Computed values

Crystal	Symmetry	Case	Theory	Result
BiInAl2S6	C2/c	holes	r2SCAN + SOC	thermopower at 600 K for a doping level of 1e+18 cm⁻³ 615 μV K⁻¹; thermopower at 600 K for a doping level of 1e+19 cm⁻³ 418 μV K⁻¹; thermopower at 600 K for a doping level of 1e+20 cm⁻³ 227 μV K⁻¹; thermopower at 600 K for a doping level of 1e+21 cm⁻³ 77 μV K⁻¹
trigonal BiAlTeO₆	P312, trigonal	-	r2SCAN	NN Al–O separation 1.91 Å; NN Te–O separation 1.93 Å; NN Bi–O separation 2.39 Å